scalar-relativistic PBE0 gives an isolated neutral Cd–Au atom pair (head-on approach along the lowest potential curve found, at the stated c.m. energy) (remark: not checked against measurements) a distance of closest approach (at 1 eV) of 2.105 Å, a distance of closest approach (at 3 eV) of 1.981 Å, a distance of closest approach (at 10 eV) of 1.776 Å, a distance of closest approach (at 30 eV) of 1.545 Å, a distance of closest approach (at 100 eV) of 1.265 Å and a distance of closest approach (at 300 eV) of 1.006 Å.